DFT results

With LAK, we obtain for EuTl2 (P63/mmc) a magnetic moment per atom of 2.3 Bohr magnetons per atom.
Calculations on a sheet of InGaSSe (two layers, turned 180°, S over Ga) with PBE+D3(BJ) yield a unit-cell parameter a of 3.818 Å, a mean nearest-neighbour distance of 2.507 Å, a thickness d from the bottommost to the topmost atom of 13.08 Å and a centre-to-centre interlayer spacing of 8.067 Å.
Calculations on a two-dimensional (2D) nanosheet of Bi2Te3 (bilayer, parallel stacking, Te above subsurface Te) with HSEsol yield an ionisation energy of 5.3 eV.
With PBE+D3(BJ), we obtain for HfZrSn2S6Se2 (P3m1) (superlattice, 2/2 stacking) a theoretical energy band gap of 0.4 eV.
Calculations on Co2Zn2O2TeSe (P3m1) (superlattice, 1/1 stacking) with SevenNet-l3i5 (machine-learned potential) yield a shear modulus (VRH average) of 16.22 GPa, a Hill-averaged Young's modulus of 45.47 GPa, an elastic constant C11 of 95.19 GPa, an elastic constant C12 of 68.66 GPa, an elastic constant C13 of 60.87 GPa and an elastic constant C33 of 125.0 GPa.
Calculations on MoWN2 (P-6m2) (superlattice, 4/4 stacking) with PBE yield a formation energy per atom of -0.3 eV per atom.
With LDA, we obtain for a sheet of CrPCl (two layers, turned 180°, P over P) a maximum site-projected spin moment of 2.162 Bohr magnetons.
With r2SCAN, we obtain for Pd2PbGe (Pmn21) a density of states within about 0.4 eV of the Fermi energy of 0.317 states/eV per atom.
With MACE-MPA-0 (machine-learned potential), we obtain for MoWRu4Co2 (P-6m2) (2 + 2 superlattice) a formation energy per atom of 0.1 eV per atom.
Calculations on YScAlN3 (P2/m) (1 + 1 superlattice) with PET-OMAD-S (machine-learned potential) yield a formation energy per atom of -1.6 eV per atom.
Calculations on a sheet of Bi2Se3 (two layers, parallel, Se over a deeper Se) with PBE+D4 yield a bilayer E_bind per unit area of 0.382 J/m².
With PBE0@PBE, we obtain for InAlO3 (Cm) a theoretical energy band gap of 4.1 eV.